First-principles data

DFT (r2SCAN) predicts that In on Al's site near the interface of amorphous Al2O3 on amorphous In3GaZn2O8 (5.3 Å into the amorphous Al2O3 from interface 1, at a site bonded to 5 O) (remark: one site in one model; shallow levels aren't counted) has a lowest-formation-energy charge state across the whole amorphous In3GaZn2O8 band gap of 0.00 e.